{"compound": "Ba5Sr4Ca4", "space_group": "P-1", "system": "neutral Ba vacancy (site 1 of 3), 26-atom cell", "method": "DFT-PBEsol", "density of states within about 0.4 eV of the Fermi level [states/eV per atom]": 1.504}
{"compound": "BaSrPt2Ga2", "space_group": "P-3m1", "system": "K substituting for Ba, 1 in 4", "method": "DFT-r2SCAN", "density of states within about 0.4 eV of the Fermi level [states/eV per atom]": 0.606}
{"compound": "Ni3In", "space_group": "P63/mmc", "system": "V substituting for In, 16.7% V", "method": "DFT-r2SCAN", "density of states within about 0.4 eV of the Fermi level [states/eV per atom]": 0.922, "spin polarisation near the Fermi level [%]": -27.05, "net spin moment of the cell [μB]": 2.286, "largest spin moment on one atom [μB]": 0.419}
{"compound": "Mo3Se6Te2Ti", "space_group": "Imm2", "system": "Br incorporated on the Se sublattice (Br_Se) (next to 3 Mo), site fraction 1/12", "method": "r2SCAN+D3(BJ)", "density of states within about 0.4 eV of the Fermi level [states/eV per atom]": 0.303}
{"compound": "Ru-Ni-Cu compound Ru2NiCu", "space_group": "P4/mmm", "system": "Li incorporated on the Cu sublattice (Li_Cu), site fraction 1/9", "method": "DFT-PBEsol", "density of states within about 0.4 eV of the Fermi level [states/eV per atom]": 1.234}
{"compound": "Y4CoCu3", "space_group": "Pmm2", "method": "DFT-r2SCAN", "density of states within about 0.4 eV of the Fermi level [states/eV per atom]": 0.797}
{"compound": "Ru-Co-Ni-Al compound Ru2CoNi3Al6", "space_group": "P3m1", "system": "neutral Co vacancy (V_Co), 48-atom host supercell", "method": "DFT-HSE06", "density of states within about 0.4 eV of the Fermi level [states/eV per atom]": 0.340}
{"compound": "lanthanum platinum antimonide LaPtSb", "space_group": "P63mc", "system": "neutral La vacancy (V_La), 24-atom host supercell", "method": "DFT-HSE06", "density of states within about 0.4 eV of the Fermi level [states/eV per atom]": 0.360}